Calculated properties

Within the study of a defect (r2SCAN+rVV10, against HSE06's band edges, with one trapped carrier's self-interaction removed), As on the Te site in ordered Mg₀.₂₅Cd₀.₇₅Te [P4̄3m] is found to have a defect formation energy for a midgap Fermi level, minimized over the allowed atomic chemical potentials of 0.48 eV. Within HSE06 with spin-orbit coupling, TiAg₂Te₃ [C2/m] is found to have a theoretical VBM–CBM gap of 0.58 eV. The (101) surface of MnSi2 [P4/mmm] was studied in r2SCAN meta-GGA, where its E_ads(H) from r2SCAN equals -0.46 eV, its E_ads(S) from r2SCAN equals -1.45 eV and its r2SCAN adsorption energy of H relative to that of S equals 0.99 eV. Within r2SCAN meta-GGA, B6As [R-3m] is found to have a mass density of 3.59 g/cc, a decomposition energy (negative if stable) of -180 meV/atom and an E_coh of 5.90 eV atom⁻¹. In experiments on B6As (R-3m), the density is 3.58 g/cm³ (rhombohedral). HgAg₂GeO₄ [Fmm2] was studied in r2SCAN meta-GGA, where its average volume per atom equals 15.2 Å³ per atom. Within HSE06 hybrid DFT, Cd2Sb2O7 [Fd-3m] is found to have a theoretical VBM–CBM gap of 2.25 eV. Mg3Co2O7 [P2/c] was studied in HSE06 hybrid DFT, where its theoretical VBM–CBM gap equals 1.56 eV. Within r2SCAN meta-GGA, half-Heusler NiZrSb is found to have an E_f of -0.69 eV atom⁻¹. AgLa₄Te₃ [P2/c] was studied in r2SCAN+rVV10, where its E_f equals -1.40 eV atom⁻¹. Within r2SCAN meta-GGA, TlMgLa [P6̄2m] is found to have a compression modulus of 51 GPa. The (011) face of MoZrN₂ [Pnma] was studied in r2SCAN meta-GGA, where its work function φ equals 2.68 eV. Within r2SCAN+rVV10, NiIn24Si11S36 [P1] is found to have an average volume per atom of 24.7 Å³ per atom. Within r2SCAN+rVV10, ReLi₂Br₆ [R3̄] is found to have a mass density of 4.95 g/cc, a decomposition energy (negative if stable) of -37 meV/atom and an E_coh of 3.26 eV atom⁻¹. Within r2SCAN+U, Ruddlesden-Popper MnCa₂O₄ [I4₁/acd] is found to have a net spin moment of 0.00 μ_B/atom. The (101) surface of In4Sb2Se9 [P21/m] was studied in HSE06, as a correction to r2SCAN+rVV10, where its HSE06 ionization potential equals 5.40 eV and its E_vac − E_CBM (HSE06, most stable face) equals 3.80 eV. Within r2SCAN meta-GGA, FeCo4Ga5 [P4/mmm] is found to have an average volume per atom of 11.9 Å³ per atom.